Task: estimate the DFT-r2SCAN result for rhombohedral YNiRh2 (R-3m, No. 166).
Answer: Ni–Rh nearest-neighbor distance 2.50 angstrom, Y–Rh nearest-neighbor distance 2.98 angstrom and Y–Ni nearest-neighbor distance 3.02 angstrom

Task: estimate the DFT-r2SCAN result for orthorhombic Y7Rh2Te2 (Imm2, No. 44).
Answer: Y–Rh nearest-neighbor distance 2.85 angstrom and Y–Te nearest-neighbor distance 3.14 angstrom

Task: estimate the r²SCAN+U result for Cs2Cu3CoF12 (P1).
Answer: Co–F nearest-neighbor distance 1.83 angstrom, Cu–F nearest-neighbor distance 1.87 angstrom and Cs–F nearest-neighbor distance 2.99 angstrom

Q: What does r²SCAN+U give for CaFeCmHfO6 (F-43m)?
A: The Fe–O nearest-neighbor distance is 1.96 angstrom, the Hf–O nearest-neighbor distance is 2.02 angstrom, the Ca–O nearest-neighbor distance is 2.82 angstrom and the shortest Cm–O bond length is 2.82 angstrom.

Task: estimate the DFT-r2SCAN result for Ca2GeP2 (Cmc21).
Answer: Ge–P nearest-neighbor distance 2.36 angstrom and Ca–P nearest-neighbor distance 2.90 angstrom

Task: estimate the DFT-r2SCAN result for Nd3SbO7 (Cmcm).
Answer: Sb–O nearest-neighbor distance 1.98 angstrom and Nd–O nearest-neighbor distance 2.30 angstrom

Q: What does DFT-r2SCAN give for tetragonal DyPt2Si2 (P4/nmm, No. 129)?
A: The Pt–Si nearest-neighbor distance is 2.38 angstrom and the Dy–Si nearest-neighbor distance is 3.17 angstrom.

Q: What does DFT-r2SCAN give for tetragonal Na2SrThF8 (I-4m2, No. 119)?
A: The Th–F nearest-neighbor distance is 2.33 angstrom, the Na–F nearest-neighbor distance is 2.46 angstrom and the Sr–F nearest-neighbor distance is 2.47 angstrom.

Task: estimate the r²SCAN+rVV10 result for rhombohedral NaLuSe2 (R-3m, No. 166).
Answer: Lu–Se nearest-neighbor distance 2.81 angstrom and Na–Se nearest-neighbor distance 2.98 angstrom

Q: What does DFT-r2SCAN give for tetragonal Ca8Pd5Au (I-4, No. 82)?
A: The Ca–Pd nearest-neighbor distance is 2.90 angstrom and the Ca–Au nearest-neighbor distance is 2.97 angstrom.

Task: estimate the DFT-r2SCAN result for monoclinic Na2ZnSnO4 (P2/m, No. 10).
Answer: Sn–O nearest-neighbor distance 2.05 angstrom, Zn–O nearest-neighbor distance 2.14 angstrom and Na–O nearest-neighbor distance 2.33 angstrom

Task: estimate the DFT-r2SCAN result for monoclinic Ag2Au5Zn5 (C2/m, No. 12).
Answer: Au–Zn nearest-neighbor distance 2.61 angstrom and Ag–Zn nearest-neighbor distance 2.73 angstrom

Task: estimate the DFT-r2SCAN result for tetragonal La2Pd4GeP3 (P-4m2, No. 115).
Answer: Pd–P nearest-neighbor distance 2.40 angstrom, Pd–Ge nearest-neighbor distance 2.49 angstrom and La–P nearest-neighbor distance 3.24 angstrom

Task: estimate the r²SCAN+U result for monoclinic Ba3BiPu2O9 (Cm, No. 8).
Answer: Pu–O nearest-neighbor distance 2.07 angstrom, Bi–O nearest-neighbor distance 2.17 angstrom and Ba–O nearest-neighbor distance 2.70 angstrom

Task: estimate the DFT-r2SCAN result for monoclinic SrMg9Pd3 (C2/m, No. 12).
Answer: Mg–Pd nearest-neighbor distance 2.76 angstrom and Sr–Mg nearest-neighbor distance 3.37 angstrom

Q: What does DFT-r2SCAN give for monoclinic Na2Mn2CrS6 (C2/m, No. 12)?
A: The Mn–S nearest-neighbor distance is 2.37 angstrom, the Cr–S nearest-neighbor distance is 2.40 angstrom and the Na–S nearest-neighbor distance is 2.83 angstrom.

Q: What does DFT-r2SCAN give for tetragonal Y2Pt3ZnGe4 (P-4m2, No. 115)?
A: The Pt–Ge nearest-neighbor distance is 2.43 angstrom, the Zn–Ge nearest-neighbor distance is 2.55 angstrom and the Y–Ge nearest-neighbor distance is 3.12 angstrom.

Q: What does DFT-r2SCAN give for orthorhombic Sr2SnGe (Amm2, No. 38)?
A: The Sn–Ge nearest-neighbor distance is 2.80 angstrom and the Sr–Ge nearest-neighbor distance is 3.33 angstrom.

Q: What does r²SCAN+rVV10 give for orthorhombic NH4F·NH3 (Pca2_1, No. 29)?
A: The N–H nearest-neighbor distance is 1.02 angstrom and the H–F nearest-neighbor distance is 1.67 angstrom.

Q: What does DFT-r2SCAN give for tetragonal Y2TiGe2 (P4/mbm, No. 127)?
A: The closest Ge–Ge contact distance is 2.56 angstrom, the Ti–Ge nearest-neighbor distance is 2.83 angstrom and the Y–Ge nearest-neighbor distance is 2.91 angstrom.

Task: estimate the r²SCAN+rVV10 result for triclinic C9H10N2O (P-1, No. 2).
Answer: H–O nearest-neighbor distance 1.00 angstrom, C–H nearest-neighbor distance 1.08 angstrom, C–N nearest-neighbor distance 1.33 angstrom and closest C–C contact distance 1.37 angstrom

Q: What does r²SCAN+U give for monoclinic Sr3CoMn2O9 (C2/m, No. 12)?
A: The Mn–O nearest-neighbor distance is 1.86 angstrom, the Co–O nearest-neighbor distance is 1.95 angstrom and the Sr–O nearest-neighbor distance is 2.70 angstrom.

Q: What does DFT-r2SCAN give for tetragonal Nb2VMn5B2 (P4/mbm, No. 127)?
A: The Mn–B nearest-neighbor distance is 2.16 angstrom, the V–Mn nearest-neighbor distance is 2.51 angstrom and the Nb–B nearest-neighbor distance is 2.53 angstrom.

Q: What does DFT-r2SCAN give for orthorhombic IrPtAl2 (Cmmm, No. 65)?
A: The Ir–Al nearest-neighbor distance is 2.64 angstrom and the Pt–Al nearest-neighbor distance is 2.64 angstrom.